DFT results

We ran r2SCAN+rVV10 on the reaction Ni(CO)4 → Ni(CO)3* + CO* (dissociative adsorption) on Cu(111) clean surface (0.88 nm² cell) and found that its Bader charge on the reacting Ni atom in the transition state is 0.47 e and its Bader charge on the reacting C atom in the transition state is 0.81 e.